| Compound | Symmetry | Case | Method | Result |
|---|---|---|---|---|
| Ni3CuGe4 | Pm | - | r2SCAN meta-GGA | mass density 7.96 g/cm3; energy relative to competing phases 51 meV/atom; cohesive energy Ec 4.32 eV/atom; Fermi-level density of states 0.37 per eV per atom |
| copper mercury gallium sulfide (CuHg₂GaS₄) | I4̄2m | - | r2SCAN meta-GGA | ΔEf -0.44 eV/atom |
| titanium oxide (Ti₄O) | Pmmm | - | r2SCAN meta-GGA | elastic shear modulus 96 GPa; Young's modulus of elasticity 237 GPa |
| bismuth rhodium oxide (BiRhO₃) | Pnma | - | HSE06 hybrid DFT | ΔEf -0.97 eV/atom |
| Mo₈Si₁₅S | P4mm | - | r2SCAN meta-GGA | volume per atom 13.4 A^3/atom |
| aluminum molybdenum nitride (Al₅Mo₇N₁₄) | C222₁ | - | r2SCAN meta-GGA | ΔEf -0.94 eV/atom |
| RbGeON(110) | Ima2 | - | r2SCAN meta-GGA | E_vac − E_VBM 3.25 eV |
| strontium neodymium gallium oxide (SrNdGaO₄) | Pna2₁ | - | r2SCAN meta-GGA | electron DOS mass 0.66 m_0; m*_DOS,h 6.17 m_0; r²SCAN mean hole effective mass mh* 2.15 m_0; closest approach in energy of the next band to the lowest conduction band in the vicinity of the CBM 0.13 eV; effective electron mass mn* in the direction of lowest mass 0.56 m_0; electron effective mass in the heaviest direction 0.82 m_0 |
| Sc₃As₂S | Immm | - | r2SCAN meta-GGA | magnetization M 0.00 μ_B/atom |
| calcium titanium oxide (CaTi₃O₇) | Pnma | - | r2SCAN meta-GGA | mass density 3.37 g/cm3; energy relative to competing phases 92 meV/atom; cohesive energy Ec 6.57 eV/atom |
| lithium zirconium nitride (LiZr₂N₃) | R3m | - | r2SCAN meta-GGA | high-frequency dielectric constant ε∞ (r2SCAN) 7.44 |
| calcium zinc molybdenum oxide (Ca₅Zn₇Mo₆O₃₀) | P1 | - | r2SCAN meta-GGA | volume per atom 12.8 A^3/atom |
| manganese aluminum oxide (MnAl₂O₅) | C2/c | - | r2SCAN meta-GGA | volume per atom 9.0 A^3/atom |
| Cs₄Li₂MgHfAs₄ | I4̄2m | - | optB86b-vdW | magnetization M 0.00 μ_B/atom |
| TaMo₇Ge₄Si₁₂(111) | P4/mmm | - | r2SCAN meta-GGA | surface energy σ 2.17 J/m^2 |
| zirconium tantalum carbide (Zr₂TaC₂) | C2/c | - | r2SCAN meta-GGA | magnetization M 0.00 μ_B/atom |
| potassium mercury gallium sulfide (KHg₄Ga₅S₁₂) | P1 | - | r2SCAN meta-GGA | bulk elastic modulus 36 GPa |
| intermetallic Nb₂OsAl₃ | P6₃/mmc | - | DFT-LDA | mass density 8.43 g/cm3; energy relative to competing phases -2 meV/atom; Fermi-level density of states 0.54 per eV per atom |
| lithium silver gallium oxide (LiAgGa₂O₄) | P6₃/mmc | - | r2SCAN meta-GGA | bulk elastic modulus 148 GPa |
| intermetallic NbMo₇(312) | P4/mmm | - | r2SCAN meta-GGA | E_vac − EF 3.95 eV |
| CdSe2 | Pbca | - | r2SCAN+rVV10 | ΔEf -0.45 eV/atom |
| LiTlBa2Mg4W2O8(PO4)4 | C2/m | - | r2SCAN+rVV10 | elastic shear modulus 33 GPa; Young's modulus of elasticity 84 GPa |
| LaMgSn | Pnma | (013) surface | r2SCAN meta-GGA | surface energy σ 0.86 J/m^2 |
| Ac₂C₂N | P4/nmm | - | r2SCAN+rVV10 | volume per atom 19.9 A^3/atom |